{"compound": "LiRhAl2", "space_group": "Fm-3m, #225", "method": "RPBE", "remark": "not checked against measurements", "electron-phonon coupling constant λ": 0.403, "transport electron-phonon coupling constant λ_tr": 0.418, "logarithmic average phonon energy ω_log [meV]": 18.7}
{"compound": "amorphous indium gallium zinc oxide with an atomic ratio of In:Ga:Zn = 3:1:2", "system": "11 O atoms (those within 4 Å of the defect) at interstitial H (charge -1; as H on metal; nearest metals In at 1.7 Å, Zn at 2.4 Å, Zn at 2.4 Å, Zn at 2.5 Å and In at 2.8 Å)", "method": "r²SCAN", "remark": "not checked against measurements; a learned potential made the glass; usually not the lowest form at this charge; without the cell's charged background, about 0.2 eV higher per unit of positive charge", "mean initial-state O 1s binding-energy shift (relative to the same atoms without the defect) [eV]": -0.19}
{"compound": "Ni segregant at the Al-terminated Rh(111)/α-Al2O3(0001) coincidence interface", "system": "area per solute 0.75 nm², supercell with 3:1 surface cells, rotation angle 30°, in-plane strains in Al2O3 of -2.2% and -2.2%", "method": "RPBE", "remark": "not checked against measurements; an idealized interface, with no sites tried inside the Al2O3; the cell's two interfaces act on each other across the thin layer", "segregation energy from a substitutional site in bulk Rh (negative if bound) (most stable site) [eV]": -0.16}
{"compound": "pristine Mo(110)", "system": "reaction Ru(tmm)(CO)3 → Ru(tmm)(CO)2* + CO* (Ru(tmm)(CO)3 = tricarbonyl(trimethylenemethane)ruthenium) at a full inhibitor layer of 3-hexyne (bound by hexyne → C6H9* + ½ H2; 3.3 per nm²), slab cell with a surface area of 1.54 nm²", "method": "optB88-vdW//r2SCAN+rVV10", "remark": "not checked against measurements", "reaction energy (from the separated reactants to the adsorbed products) [eV]": -0.39}
{"compound": "amorphous indium gallium zinc oxide with an atomic ratio of In:Ga:Zn = 1:1:4", "system": "O atom (neighbours Zn at 1.93 Å (which has 3 O), Zn at 1.96 Å (4 O), In at 2.08 Å (6 O), Zn at 2.25 Å (5 O); 3.24 Å from the defect) at an O vacancy (charge +1; the missing O was bonded to 4 Zn; nearest metals Zn at 1.9 Å, Zn at 1.9 Å, Zn at 2.7 Å, Zn at 2.7 Å and Zn at 3.4 Å)", "method": "r²SCAN", "remark": "not checked against measurements; a learned potential made the glass; it may ionize in a larger cell; this form is never the stable one in HSE06", "isotropic ¹⁷O hyperfine coupling [MHz]": -29.8, "principal ¹⁷O hyperfine value (smallest in size) [MHz]": -23.2, "principal ¹⁷O hyperfine value (middle in size) [MHz]": -23.4, "principal ¹⁷O hyperfine value (largest in size) [MHz]": -42.7}
{"compound": "Ru(0001) with 1 ML of H in fcc hollow sites", "system": "reaction MoCl5 → MoCl4* + Cl*, slab cell with a surface area of 1.01 nm²", "method": "rev-vdW-DF2//r2SCAN+rVV10", "remark": "r2SCAN+rVV10 missed its lab check on barriers; crowded by its periodic images; the adsorbed molecule is an ion", "activation barrier (from the adsorbed state) [eV]": 0.39}
{"compound": "B–O cleavage of [B(OH)F2-OSiH3]⁻(aq) by HF2⁻(aq) (borosilicate glass cluster model)", "system": "1 M etchant, +3 explicit H2O, dissociative route", "method": "ωB97M-V/C-PCM//B3LYP-D4", "remark": "this method missed its lab check; continuum solvation is poor at so high a charge; rough, as its top isn't a saddle", "Gibbs energy barrier at 25 °C (largest rise from the reactants or any minimum reached first) [kJ/mol]": 95.7, "log10 of the Eyring rate per bond in s⁻¹ (25 °C, 1 mol/L of etchant)": -4.0}
{"compound": "bare W(110)", "system": "reaction Hf(MeCp)2Me(OMe) → C14H19HfO* + H* (by C-H scission; Hf(MeCp)2Me(OMe) = methoxo(methyl)bis(methylcyclopentadienyl)hafnium) at a full inhibitor layer of acetylacetone (enol) (bound by Hacac → C5H7O2* + ½ H2; 2.7 per nm²), 1.48 nm² cell, gas at 10 Pa", "method": "transition-state theory on optB88-vdW//r2SCAN+rVV10", "remark": "not checked against measurements; an unconfirmed saddle; assumes that the H is carried off; with estimated vibrations", "log10 of the net rate per site in s⁻¹, ignoring competing reactions (150 °C)": -14.1, "log10 of the net rate per site in s⁻¹, ignoring competing reactions (250 °C)": -12.2, "log10 of the net rate per site in s⁻¹, ignoring competing reactions (350 °C)": -10.9}
{"compound": "corundum-type Ga2O3", "system": "interstitial phosphorus atom", "method": "DD-RSH-CAM", "distance from the P atom to its nearest neighbour, O (charge +5) [Å]": 1.69, "distance from the P atom to its nearest neighbour, O (charge +3) [Å]": 1.57, "distance from the P atom to its nearest neighbour, O (charge +1) [Å]": 1.75, "distance from the P atom to its nearest neighbour, O (charge -1) [Å]": 1.56}
{"compound": "4H-SiC", "space_group": "P6_3mc, #186", "system": "fluorine atom occupying a carbon lattice site paired with an interstitial fluorine atom, 4H polytype, charge +2, on the C site with 4 Si at 1.89 Å, atom: Si with 1 F at 1.80 Å and 3 C at 1.82 to 1.85 Å, 1.8 Å from the defect", "method": "HSE06 ΔSCF on r2SCAN geometries", "remark": "such values missed their lab check; the frozen core may make Si's shifts 10 to 20% too large", "core-level Si 2p binding-energy shift (relative to the same site in the perfect crystal) [eV]": 2.01, "core-level Si 2p binding-energy shift (relative to the mean over Si's sites in the perfect crystal) [eV]": 1.99}
{"compound": "polar Pca2₁ HfO2 containing Eu on 12.5% of cation sites together with compensating O-site vacancies on 3.12% of O sites", "system": "cell and ions relaxed to zero stress, single Hf28Eu4O62 SQS cell", "method": "r2SCAN+rVV10", "mean Born effective charge of Eu [e]": 4.03, "mean Born effective charge of Hf [e]": 5.14, "mean Born effective charge of O [e]": -2.58}
{"compound": "InGaZnO4 in a low-density amorphous state at 5.53 g/cm³", "system": "O atom (bonded to 1 In, 1 Ga and 2 Zn; 3.33 Å from the defect) at an O vacancy holding one H (charge +1; as H on metal; the missing O was bonded to 2 In and 1 Zn; nearest metals In at 1.9 Å, In at 2.0 Å, In at 3.2 Å, Zn at 3.4 Å and In at 3.4 Å)", "method": "r²SCAN", "remark": "such values missed their lab check; a learned potential made the glass; includes a lasting rearrangement of the glass", "quadrupole coupling C_Q of ¹⁷O [MHz]": 2.73, "field-gradient asymmetry η": 0.51}